Calculated properties

At the r2SCAN+rVV10 level, Fm-3m NdTe(100) on Fm-3m SrSe(100), fit 2 shows a shortest film–substrate distance of 3.33 angstrom and a potential step due to the interface dipole of 0.642 eV.
At the r2SCAN+rVV10 level, P6/mmm LaGa<sub>2</sub>(10-12) on Fm-3m LiF(100) shows a shortest film–substrate distance of 2.59 angstrom and a potential step due to the interface dipole of 0.757 eV.
According to r2SCAN+rVV10, P4<sub>2</sub>/mnm RuO<sub>2</sub>(101) on R-3c GaF<sub>3</sub>(11-20) has a shortest film–substrate distance of 1.92 angstrom and a potential step due to the interface dipole of -2.70 eV.
At the r2SCAN+rVV10 level, Fm-3m TiN(100) on P21/c La2SiO5(010) shows a shortest film–substrate distance of 2.00 angstrom and a potential step due to the interface dipole of 0.911 eV.
According to r2SCAN+rVV10, Pnnm CrB<sub>4</sub>(101) on Fm-3m CaO(100) has a shortest film–substrate distance of 1.43 angstrom and a potential step due to the interface dipole of 2.69 eV.
According to r2SCAN+rVV10, Pm-3m FeCo(110) on F-43m BeTe(110) has a shortest film–substrate distance of 2.20 angstrom and a potential step due to the interface dipole of 0.906 eV.
According to r2SCAN+rVV10, Cmcm ZrSi<sub>2</sub>(010) on Fm-3m SrS(100) has a shortest film–substrate distance of 2.83 angstrom.
At the r2SCAN+rVV10 level, R-3m PtCoO<sub>2</sub>(11-20) on P4<sub>2</sub>/mnm MgSb<sub>2</sub>O<sub>6</sub>(100) shows a shortest film–substrate distance of 1.78 angstrom and a potential step due to the interface dipole of -2.30 eV.